{"compound": "Zn2NiFe", "space_group": "P4mm", "system": "neutral Fe antisite on the Zn site (Fe_{Zn}) (next to 4 Ni and 8 Zn), 32-atom cell", "method": "DFT (PBEsol)", "average DOS within approximately ±0.4 eV of the Fermi level [states/eV per atom]": 0.630, "near-E_F spin polarization [%]": -26.82, "maximum local spin moment [μB]": 2.378}